{"formula": "CoNiCuAl2", "sg": "P3m1", "case": "(11-20) surface, 7.8 Å film", "xc": "mBEEF", "remark": "doubtful: it includes the strain energy of another functional's geometry", "γ_surf [J/m^2]": 1.73}